First-principles data

We ran transition-state theory on rev-vdW-DF2//r²SCAN+rVV10 on the reaction MoCp2H2 → MoH(C5H5)2* + H* (MoCp2H2 = bis(cyclopentadienyl)dihydridomolybdenum) at a full inhibitor layer of butanethiol (bound by BuSH → C4H9* + S* + ½ H2; 2.7 per nm²), less one molecule per cell, on clean tungsten (110) surface (1.48 nm² cell, gas at 10 Pa) (remark: not checked against measurements; its electronic state is in doubt; the inhibitors move aside, over an unknown barrier; with estimated vibrations) and found that its k_B T² d ln k/dT for the reaction from the adsorbed state at 250 °C is 0.55 eV, its base-10 logarithm of the unimolecular rate constant from the adsorbed state in s⁻¹ at 250 °C is 7.8, its log10(k_−1/s⁻¹) for the reverse step at 250 °C is 5.0 and its log10 of the reaction probability per surface collision at 250 °C is 0.0.

When the reaction OH* + BuPO3H2 → O2P(OH)Bu* + H2O (BuPO3H2 = butylphosphonic acid) on methylated amorphous SiO₂ as a model for SiOCH, with 2.8 Si–CH₃ nm⁻² and 1.4 OH nm⁻² (1.45 nm² cell, gas at 10 Pa) is calculated with transition-state theory on ωB97M-V//r²SCAN+rVV10 (remark: r2SCAN+rVV10 missed its lab check on sticking probabilities; one patch of a glass that a learned potential made; the slab may have a lower form), the k_B T² d ln k/dT for the reaction from the adsorbed state at 250 °C is 0.79 eV, the base-10 logarithm of the unimolecular rate constant from the adsorbed state in s⁻¹ at 250 °C is 4.1, the log10(k_−1/s⁻¹) for the reverse step at 250 °C is 7.7 and the log10 of the reaction probability per surface collision at 250 °C is -3.8.

When the reaction [C2H3O2]* + Ru(C6H6)(chd) → [C2H3O2]Ru(C6H6)* + chd (Ru(C6H6)(chd) = (benzene)(1,3-cyclohexadiene)ruthenium) at a full inhibitor layer of acetic acid (bound by AcOH + NH2* → C2H3O2* + NH3; 4.3 per nm²) on a-Si₃N₄ with 4.3 NH₂/nm² and 4.3 NH/nm² (1.16 nm² cell, gas at 10 Pa) is calculated with transition-state theory on optB88-vdW//r²SCAN+rVV10 (remark: not checked against measurements; from a constrained structure, not a true saddle; its edge-sharing tetrahedra may be unusually reactive; one patch of a glass that a learned potential made; the slab has a lower form; the true top may be higher; with estimated vibrations), the k_B T² d ln k/dT for the reaction from the adsorbed state at 250 °C is 3.30 eV, the base-10 logarithm of the unimolecular rate constant from the adsorbed state in s⁻¹ at 250 °C is -18.5 and the log10 of the reaction probability per surface collision at 250 °C is -27.7.

We ran transition-state theory on r²SCAN+rVV10 on the reaction Ru(C6H6)(chd) → C12H13Ru* + H* (by C-H scission; Ru(C6H6)(chd) = (benzene)(1,3-cyclohexadiene)ruthenium) at a full inhibitor layer of acetylacetone (enol) (bound by Hacac → C5H7O2* + ½ H2; 2.5 per nm²) on clean ruthenium (0001) surface (1.57 nm² cell, gas at 10 Pa) (remark: not checked against measurements; an unconfirmed saddle; the inhibitors move aside, over an unknown barrier; with estimated vibrations) and found that its k_B T² d ln k/dT for the reaction from the adsorbed state at 250 °C is 1.01 eV, its log₁₀ of the Arrhenius prefactor for the surface reaction starting from the adsorbed state, in s⁻¹, at 250 °C is 12.9, its base-10 logarithm of the unimolecular rate constant from the adsorbed state in s⁻¹ at 250 °C is 3.2, its log10(k_−1/s⁻¹) for the reverse step at 250 °C is 11.4 and its log10 of the reaction probability per surface collision at 250 °C is -7.3.

We ran transition-state theory on optB88-vdW//r²SCAN+rVV10 on the reaction Mo(CO)6 → Mo(CO)5* + CO at a full inhibitor layer of butylamine (bound by BuNH2 + OH* → C4H10N* + H2O; 3.6 per nm²), less one molecule per cell, on a-Al₂O₃ (7.2 OH/nm²) (1.11 nm² cell, gas at 10 Pa) (remark: not checked against measurements; an unconfirmed saddle; one patch of a glass that a learned potential made; the slab has a lower form; with estimated vibrations) and found that its k_B T² d ln k/dT for the reaction from the adsorbed state at 250 °C is 1.09 eV, its base-10 logarithm of the unimolecular rate constant from the adsorbed state in s⁻¹ at 250 °C is 1.8, its log10(k_−1/s⁻¹) for the reverse step at 250 °C is 12.5 and its log10 of the reaction probability per surface collision at 250 °C is -7.9.